DFT results

With HSEsol, we obtain for Br4 Hg1 Li2 (space group No. 82) a calculated direct band gap of 3.66 eV, a crystallographic density Dx of 4.46 g/cm3 and a ΔE vs. competing phases of 18 meV per atom.
Calculations on Cl6 Lu1 Y1 (space group No. 146) with r2SCAN0 yield a calculated direct band gap of 7.66 eV and a crystallographic density Dx of 3.17 g/cm3.
With r2SCAN+U, we obtain for Mn2 Na1 O4 (space group No. 51) a calculated direct band gap of 1.62 eV.
With hybrid DFT (HSE06), we obtain for Al1 As1 Ca2 O6 (space group No. 14) a calculated direct band gap of 4.81 eV and a crystallographic density Dx of 4.61 g/cm3.
Calculations on BaHI (barium hydride iodide) (space group No. 129) with hybrid DFT (HSE06) yield a calculated direct band gap of 3.67 eV.
Calculations on As1 Mg1 Na1 (space group No. 166) with hybrid DFT (HSE06) yield a calculated direct band gap of 1.74 eV.
Calculations on MnCrO4 (manganese chromate) (space group No. 14) with r2SCAN+rVV10 yield a calculated direct band gap of 0.27 eV.
Calculations on marcasite-type FeP2 (space group Pnnm) with hybrid DFT (HSE06) yield a calculated direct band gap of 2.05 eV.
Calculations on Ba1 La2 O5 Zn1 (space group No. 140) with hybrid DFT (HSE06) yield a calculated direct band gap of 4.93 eV.
Calculations on KSnCl3 (space group Pnma) with DFT (r2SCAN) yield a calculated direct band gap of 3.58 eV.
Calculations on RbAuI4 (space group P21/c) with hybrid DFT (HSE06) yield a calculated direct band gap of 1.68 eV.
With r2SCAN+U, we obtain for K1 O6 Os1 Sr1 Ti1 (space group No. 70) a calculated direct band gap of 0.79 eV.